Calculated properties

HISS predicts that Hf on Si's site near the interface of SiO2 on Si0.75Ge0.25(001) strained to Si (a-SiO₂ side, 1.4 Å from interface 1, site with 4 O nearest neighbors) (remark: one site in one model; shallow levels aren't counted) has a stable charge state q for E_F anywhere in the Si₀.₇₅Ge₀.₂₅ band gap of 0.00 e.